Task: estimate the GGA-PBEsol result for tetragonal ScPt2In (P4/mmm).
Answer: ΔEf -0.89 eV atom⁻¹

Task: estimate the PBEsol+D3 result for BeHgZnSe3 (Imm2).
Answer: mean atomic volume 21.8 Å³/atom

Q: What does PET-MAD-S 1.6 (machine-learned potential) give for YAlWSe6 (P312)?
A: The mean atomic volume is 24.7 Å³/atom.

Q: What does MACE-MPA-0 (machine-learned potential) give for tetragonal TaW2Mo2 (I4/mmm)?
A: The lowest zone-center optical phonon frequency (negative if imaginary) is 99.99 1/cm.

Task: estimate the r²SCAN result for Tl2TiBr6 (C2/m).
Answer: ΔEf -1.35 eV atom⁻¹

Task: estimate the HSE06 result for monoclinic Sn4CO (P2/m).
Answer: computed bandgap energy 0.00 eV

Task: estimate the HSE06 result for tetragonal Ba2MgAl7 (P-4m2) (lattice parameters set to Ba2ZnAl7 values).
Answer: computed bandgap energy 0.00 eV

Q: What does LDA give for Tl4SbBi3 (P-43m)?
A: The mean atomic volume is 37.6 Å³/atom.